First-principles data

Task: estimate the HSE06 hybrid DFT result for Bi_V in ScVO₄ [No. 15] (1 out of 4).
Answer: length of lattice vector a 4.922 Å, c-axis length 10.69 Å, average of the 4 shortest interatomic distances from the doping site 1.982 Å and atomic volume change ΔΩ/Ω_0 4.028 %

Q: What does HSE06 hybrid DFT give for ordered Rb₀.₅Li₀.₅Br [No. 71]?
A: The length of lattice vector a is 4.328 Å, the b lattice parameter is 7.591 Å, the c-axis length is 15.64 Å, the mass per unit volume is 3.261 g/cm3, the mean nearest-neighbour distance is 2.766 Å and the shortest interatomic contact is 2.506 Å.

Task: estimate the DFT (PBEsol) result for a (100) film of Pd2Au2Bi (about 14 Å thick (on the ordered crystal's own axes)).
Answer: length of lattice vector a 3.503 Å, b lattice parameter 7.231 Å, mean nearest-neighbour distance 2.724 Å and thickness d from the bottommost to the topmost atom 12.86 Å

Task: estimate the r2SCAN+rVV10 result for Fe_Ti in ordered Zr₀.₅Ti₀.₅Se₀.₅Te₁.₅ [No. 6] (Fe doping level: 12.5%).
Answer: length of lattice vector a 6.583 Å, b lattice parameter 3.828 Å, c-axis length 6.648 Å, average of the 6 shortest interatomic distances from the doping site 2.732 Å and atomic volume change ΔΩ/Ω_0 -0.120 %

Task: estimate the r2SCAN meta-GGA result for NaCl-type RbBr.
Answer: length of lattice vector a 6.928 Å
In the lab, it shows a = 6.891 Å (293 K, X-ray back-reflection).

Task: estimate the r2SCAN meta-GGA result for Al_Ga in Sc₂ZnGa [No. 123] (1 out of 8).
Answer: length of lattice vector a 4.710 Å, c-axis length 3.342 Å, average of the 8 shortest interatomic distances from the doping site 2.918 Å and atomic volume change ΔΩ/Ω_0 0.277 %

Q: What does r2SCAN meta-GGA give for InAl₂As₂Sb [No. 156]?
A: The length of lattice vector a is 4.199 Å and the c-axis length is 20.96 Å.

Q: What does r2SCAN meta-GGA give for Ca₂AgCu₄Ga₃ [No. 21]?
A: The length of lattice vector a is 5.840 Å, the b lattice parameter is 5.854 Å and the c-axis length is 10.42 Å.

Task: estimate the r2SCAN meta-GGA result for Bi5Sb7 [Cm].
Answer: length of lattice vector a 7.654 Å, b lattice parameter 13.28 Å, c-axis length 8.425 Å, mass per unit volume 7.728 g/cm3, mean nearest-neighbour distance 2.967 Å and cell angle beta (conventional cell) 107.8 °

Task: estimate the r2SCAN meta-GGA result for InGa3Al2N6 [Pmm2].
Answer: length of lattice vector a 3.199 Å, b lattice parameter 9.678 Å and c-axis length 4.519 Å

Q: What does r2SCAN meta-GGA give for Sc₄Ru₂ZnGa [No. 166]?
A: The length of lattice vector a is 4.606 Å, the c-axis length is 22.58 Å, the mass per unit volume is 6.208 g/cm3, the mean nearest-neighbour distance is 2.809 Å and the shortest interatomic contact is 2.798 Å.

Q: What does r2SCAN meta-GGA give for As_P in Sr₃MgP [No. 221] (1 out of 8)?
A: The length of lattice vector a is 5.932 Å, the average of the 6 shortest interatomic distances from the doping site is 2.998 Å and the atomic volume change ΔΩ/Ω_0 is 0.634 %.

Q: What does r2SCAN meta-GGA give for Mo_Ta in Tl₃TaS₄ [No. 217] (1 out of 4)?
A: The length of lattice vector a is 7.727 Å, the average of the 4 shortest interatomic distances from the doping site is 2.241 Å and the atomic volume change ΔΩ/Ω_0 is -0.745 %.

Q: What does r2SCAN meta-GGA give for SrNi₂Si₂N [No. 139]?
A: The length of lattice vector a is 3.826 Å and the c-axis length is 11.83 Å.

Q: What does r2SCAN+D3(BJ) give for Bi substituting for Hf (site 1 of 2) in TiHf2TaSe8 [P2/m] (1 in 4)?
A: The length of lattice vector a is 6.402 Å, the b lattice parameter is 3.693 Å, the c-axis length is 12.25 Å, the average of the 6 shortest interatomic distances from the doping site is 2.793 Å and the atomic volume change ΔΩ/Ω_0 is 2.272 %.

Q: What does r2SCAN meta-GGA give for B substituting for C in Mo5Ge3C [P63/mcm] (1 in 4)?
A: The length of lattice vector a is 7.418 Å, the c-axis length is 5.307 Å, the average of the 6 shortest interatomic distances from the doping site is 2.186 Å and the atomic volume change ΔΩ/Ω_0 is 0.154 %.